Simulation summary

Compound, System, Functional, Remark, Result
RP-type layered perovskite Ca₄Ti₃O₁₀, "film orientation: (001), biaxial strain: 0%, SG: P21/c, axes: ideal RP cell, a ≤ b, T: 0 K, single domain, constant strain", r2SCAN+rVV10 with PBEsol's Born charges and ε∞, this method missed its lab check; the Ruddlesden-Popper cell can't hold tilts that may lower it, isotropic average of the static dielectric tensor 129; total (electronic + ionic) out-of-plane dielectric constant 34.1; static dielectric constant along a 176; εb(0) 176; static dielectric constant along c 34.0
polar orthorhombic (Pca21) HfO2 with Ca on 6.25% of the cation sites and W on 6.25% of the cation sites, "stress-free, one quasi-random Hf28Ca2W2O64 cell", r²SCAN, -, "εr^S (static, mean) 23.4; low-frequency dielectric constant along [100], the long axis, at constant strain 20.3; static dielectric tensor component ε22 at constant strain 25.7; κ along the polar axis c (static, fixed strain) 24.1"
perovskite-phase SrHfO₃ with 1 bismuth and 1 sodium co-substituted for strontium in every 8 formula units, "lowest-energy config. found, stress = 0, SG P1, pseudocubic a ≤ b ≤ c, single domain, 0 K, const. strain", GGA-PBEsol, "the same calculation in r2SCAN+rVV10 missed its lab check; a very soft mode makes the permittivity uncertain along one axis; functionals give different space groups; the cell is polar, so this may be a frozen ferroelectric's response", isotropic average of the static dielectric tensor 57.1; static dielectric constant along a 52.4; εb(0) 40.4; static dielectric constant along c 78.6
polar orthorhombic ZrO₂ (space group Pca2_1) with 6.25% of the cations replaced by Ca and 12.5% by Ta, "σ = 0, single SQS configuration, Zr₂₆Ta₄Ca₂O₆₄", LDA, -, "εr^S (static, mean) 25.9; low-frequency dielectric constant along [100], the long axis, at constant strain 22.0; static dielectric tensor component ε22 at constant strain 29.4; κ along the polar axis c (static, fixed strain) 26.3"